Calculated properties

With HSE06@PBE, we obtain for a (110) film of HgS (about 10 Å thick) a calculated direct band gap of 1.293 eV.